First-principles data

SOGGA predicts that C₄₆H₂₆Br₆N₈O₁₂ in P1̄ (at 3 GPa) (remark: doubtful) has a hole mass (harmonic mean over directions) of 3.071 m_e.

DFT (r2SCAN) predicts that Hf₂Cu₄Se₅S in Pm has a hole mass (harmonic mean over directions) of 0.396 m_e and a median energy of the optical transitions of 3.744 eV.

DFT-PBEsol gives KLaSn2O6 in I-42m (+1% biaxial strain in the (001) plane) (remark: doubtful) a hole mass (harmonic mean over directions) of 1.367 m_e.

SCAN+rVV10 gives AgBaNaGeS₄ in I4̄ (on the lattice of NaBaAgSnS4) a hole mass (harmonic mean over directions) of 1.231 m_e.